Calculated properties

Si: silicon with 1 F, 3 Si and 1 H added, in charge state +2, structure 0fe618 by PBEsol -> relative energy (starting structure = 0) -0.04 eV